Calculations on the C_{O}-Cl_{O} associate in β-gallium oxide (space group C2/m) (charge 0, spin 1/2, on the O site with 3 Ga at a mean 1.91 Å and the O site with 4 Ga at a mean 2.01 Å, about Cs symmetry, nucleus: Ga with 4 O at 1.95 to 2.14 Å, 1 C at 1.97 Å and 1 Cl at 2.48 Å, 1.97 Å from the atom with the most spin, mean of 2 alike) with PBEsol on HSE06 geometries (remark: this charge is never the stable one) yield a nuclear quadrupole coupling constant (NQCC) of gallium-69 of -49.0 MHz and a net unpaired spin inside the atomic Voronoi polyhedron of 0.004 electrons.